Task: estimate the DFT (r2SCAN) result for a hexagonal Nb2WCN2(11-20) slab [P-6m2] (7.3 Å film).
Answer: specific surface energy 2.9 J m⁻²

Task: estimate the DFT (PBEsol) result for Cd<sub>2</sub>ZnS<sub>2</sub>Te (11-20) [P3m1] (slab thickness = 6.2 Å).
Answer: specific surface energy 0.3 J m⁻²

Q: What does hybrid DFT (HSE06) give for TaNb<sub>2</sub>Mn<sub>3</sub> (110) [P4/mmm] (slab thickness = 8.6 Å) (remark: doubtful: it includes the strain energy of another functional's geometry)?
A: The specific surface energy is 1.9 J m⁻².

Task: estimate the hybrid DFT (HSE06) result for MgZn<sub>4</sub>S<sub>3</sub>Te<sub>2</sub> (11-20) [R3m] (slab thickness = 8.0 Å).
Answer: specific surface energy 0.2 J m⁻²

Q: What does vdW-DF-C09 give for TiCuAl (11-20) [P-6m2] (slab thickness = 6.3 Å) (remark: doubtful: it includes the strain energy of another functional's geometry)?
A: The specific surface energy is 2.3 J m⁻².

Task: estimate the r2SCAN+SOC result for Nb<sub>8</sub>Pd (001) [Fmmm] (slab thickness = 6.9 Å) (remark: doubtful: it includes the strain energy of another functional's geometry).
Answer: specific surface energy 2.6 J m⁻²

Q: What does DFT (r2SCAN) give for the (100) surface of Y2Co2Ga [Cmmm] (7.4 Å film) (remark: doubtful)?
A: The specific surface energy is 1.5 J m⁻².

Task: estimate the DFT (r2SCAN) result for the (11-20) surface of SrCu3 [R-3m] (4.2 Å film).
Answer: specific surface energy 1.0 J m⁻²

Q: What does PET-MAD-S 1.6 (machine-learned potential) give for Ga<sub>2</sub>GeTe (110) [I-42d] (slab thickness = 12.6 Å)?
A: The specific surface energy is 0.6 J m⁻².

Q: What does DFT (PBEsol) give for the (100) surface of CaCoNiSi2 [I-4m2] (3.9 Å film)?
A: The specific surface energy is 1.7 J m⁻².

Task: estimate the BLYP result for RhZn (110) [Pm-3m] (slab thickness = 10.5 Å) (remark: doubtful: it includes the strain energy of another functional's geometry).
Answer: specific surface energy 1.3 J m⁻²

Task: estimate the HSE12s result for the (001) surface of Au5Ag6Sn [Immm] (18.4 Å film) (remark: doubtful: it includes the strain energy of another functional's geometry).
Answer: specific surface energy 0.9 J m⁻²